{"formula": "triclinic O11Pb2Se2V2", "sg": "P-1, #2", "xc": "BEEF-vdW", "length of lattice vector a [Å]": 7.018, "lattice parameter b [Å]": 7.344, "unit cell dimension c [Å]": 10.183, "angle between the b and c axes [degrees]": 97.50, "β [degrees]": 92.93, "lattice angle γ [degrees]": 94.97}